Computed values

WC-type WN by PBEsol+SOC -> DOS near EF (about ±0.2 eV) 0.543 states/eV per atom, average electron speed at the Fermi level 6.457 10⁵ m/s
MoTi₂N₃ (space group No. 164) by DFT (LDA) -> DOS near EF (about ±0.2 eV) 0.516 states/eV per atom